Calculated properties

compound; system; theory; WBI of the Sc–N bond to the leaving group; q_IAO(central Sc) [e]; partial charge on the leaving nitrogen from intrinsic atomic orbital analysis [e]
intermediate minimum along the Sc-N bond cleavage of Sc(OH)F(H₂O)-NHSc(OH)₂(H₂O) (a model cluster of ScN) by HF with H₃O⁺ in aqueous solution; "3 further explicit waters, etchant at 1 mol/L, its parts already together, a path on which the metal first binds the new group; at this point: with the bond whole and a new group other than water on the metal"; ωB97M-V/SMD//B3LYP-D4; 0.48; 1.43; -0.99
first-formed intermediate in the aqueous reaction of HF₂⁻ with the ScN model cluster ScF₂(H₂O)-NHSc(OH)₂(H₂O) that breaks the scandium–nitrogen bond; "3 further explicit waters, etchant at 1 mol/L, a path on which the metal first binds the new group; at this point: with the bond whole and a new group other than water on the metal"; ωB97M-V/SMD//B3LYP-D4; 0.36; 1.41; -1.02